{"formula": "Pr2NiRu", "sg": "P21/m", "xc": "r²SCAN", "bulk modulus [GPa]": 64}
{"formula": "monoclinic K2ZrTe3", "sg": "P21/m", "xc": "r²SCAN", "bulk modulus [GPa]": 26}
{"formula": "trigonal BaTa2O6", "sg": "P-31m", "xc": "r2SCAN+rVV10", "bulk modulus [GPa]": 100}
{"formula": "hexagonal GdPt2Sn", "sg": "P63/mmc", "xc": "r²SCAN", "bulk modulus [GPa]": 137}